First-principles data

Calculations on solid Ru(C12H13)(C5H5) (C12H13 has SMILES C1=CC(CCc2ccc[cH-]2)=CC1) (molecular crystal, space group P21/c, 4 formula units per primitive cell, hypothetical packing copied from the Fe analogue, an ordered model of a disordered crystal) with r²SCAN+rVV10//rev-vdW-DF2 (remark: the same calculation in rev-vdW-DF2 missed its lab check on differences between like compounds) yield a ΔE_sub (static, no vibrations) of 138.5 kJ mol⁻¹ and a latent heat of sublimation at 298 K, estimated by subtracting 2RT from the static energy of 133.6 kJ mol⁻¹. Calculations on the sublimation Sb2Cl10(s) → Sb2Cl10(g) (SMILES [Cl][Sb-]1([Cl])([Cl])([Cl])[Cl+][Sb-]([Cl])([Cl])([Cl])([Cl])[Cl+]1) (molecular crystal, space group P21/c, 4 formula units per primitive cell) with r²SCAN-D4//rev-vdW-DF2 (remark: the same calculation in rev-vdW-DF2 missed its lab check on differences between like compounds) yield a ΔE_sub (static, no vibrations) of 101.3 kJ mol⁻¹, a Δ_subH at 298 K of 96.3 kJ mol⁻¹ and a static sublimation energy (D4 dispersion term only) of 71.2 kJ mol⁻¹.